Simulation summary

HCOOH* → HCO* + OH* step on acac-precovered Ir(211) (1.6 acac nm⁻²), 1.82 nm² cell, acac: acetylacetonate
functional: rev-vdW-DF2
remark: the layer has a lower arrangement that the search missed; counts from the reactant's rearranged layer; the top may be too high, as its layer is in a higher form than the reactant's; the search may have missed a lower arrangement of the layer
C-O distance in the transition state (breaking bond): 1.85 Å
magnitude of the transition state's imaginary frequency (rigid slab): 286 cm-1
net Bader charge on the adsorbate in the transition state: -0.61 e
zero-point correction to the forward barrier: -0.05 eV

interstitial H in amorphous In2O3 (in cells of 150 atoms)
functional: HSE06
remark: a learned potential made the glass; the activation energy is too high, to judge by measurements on In-Ga-Zn oxides
standard deviation over samples of the long-range migration barrier from the deepest site (charge +1): 0.10 eV

α-cristobalite-type SiO2(101) with a surface chlorine concentration of 4.9 × 10¹⁸ atoms m⁻², surface Si atom (bonded to 3 O, and to C of the adsorbate; 2.3 Å below the adsorbate-free surface's top heavy atom) beside reacted AlMe3 (split into C2H6AlCl (with Cl from the slab, with no bond to the surface) and CH3 (on Si)), adsorption density 0.61 nm⁻²
functional: r2SCAN+rVV10
remark: other products may be lower
shortest bond length Si-O: 1.63 Å
longest bond length Si-O: 1.64 Å
bond length Si-C (to the adsorbate): 1.83 Å

Si(100)-(2×1), with one H on each dimer atom, one impact of a neutral 5 eV H atom, incident along the normal, on a line that passes 1.92 Å from Si 1.2 Å below the top and 0.14 Å from Si 2.5 Å below the top, slab at 0 K, depths below the host's highest atom, negative above it
functional: r2SCAN molecular dynamics
remark: one trajectory, not a mean
kinetic energy of the slab (at 76.6 fs): 0.33 eV

reaction Co(tmeda)Cl2(g) + 3 SiH3CH3(g) → CoSi2(s) + tmeda(g) + SiCl2(g) + 3/2 C2H2(g) + 15/2 H2(g), tmeda: tetramethylethylenediamine
functional: r2SCAN+rVV10//rev-vdW-DF2
remark: this method missed its lab check, putting depositions too far uphill
electronic reaction energy: 6.53 eV
reaction free energy with each gas at 1 bar (200 °C): 1.66 eV
reaction free energy with each gas at 1 bar (300 °C): 0.84 eV
reaction free energy with each gas at 1 bar (400 °C): 0.00 eV

t-HfO2 (100) slab in vacuum (P42/nmc, 8 cation layers), Miller indices refer to a 3.6 × 3.6 × 5.2 Å cell, 2×1 supercell, clean surfaces
functional: r2SCAN+rVV10
remark: this method missed its lab check; it may have no barrier to the lower form; only metastable
change from the bulk in the spacing between cation layers 1 and 2 (counted from the face with the higher vacuum level): -9.6 %
change from the bulk in the spacing between cation layers 2 and 3 (counted from the face with the higher vacuum level): 7.6 %
change from the bulk in the spacing between cation layers 3 and 4 (counted from the face with the higher vacuum level): -0.9 %
change from the bulk in the spacing between cation layers 4 and 5 (counted from the face with the higher vacuum level): 2.3 %
change from the bulk in the spacing between cation layers 5 and 6 (counted from the face with the higher vacuum level): -1.5 %
change from the bulk in the spacing between cation layers 6 and 7 (counted from the face with the higher vacuum level): 8.5 %

GaN(10-10), with one NH2 on each top Ga and one H on each top N, band of the scissor of NH2 bonded to Ga (one mode per cell) at the reacting site after the step N-H* + SiMe3(NMe2) → N-SiMe3* + HNMe2, 1.0 nm² cell
functional: rev-vdW-DF2
remark: not checked against measurements; the product may have lower forms
infrared intensity (per cell, field normal to the surface): 2.2 km/mol

ferroelectric Pca2_1 Hf0.5Zr0.5O2(001) film sandwiched between Ti-terminated TiN(111) electrodes under short-circuit conditions, 8 cation planes thick, ordered alloy, rock-salt TiN strained to fit the film, abrupt single-domain model, polarization counted from cubic fluorite, with 1/2 H added for each outermost cation at its top interface, polarized away from the top interface, planes counted from the interface that the polarization points away from
functional: r2SCAN+rVV10
remark: not checked against measurements; the film became distorted at an interface
mean cation Bader charge in cation plane 7: 2.54 e
mean cation Bader charge in cation plane 8: 1.96 e